Simulation summary

| compound | case | method | remark | calculated band gap E_g of the slab prior to recoil [eV] |
|---|---|---|---|---|
| bare GaSb(110) | recoil ejection of Ga from the surface, kick along the outward normal to the Ga atom, which has 3 Ga-Sb bonds to the surface and lies 0.77 Å below the highest atom, 1.58 nm² cell at 0 K | DFT (r2SCAN) | on a coarse k-mesh that may miss the band edges | 1.33 |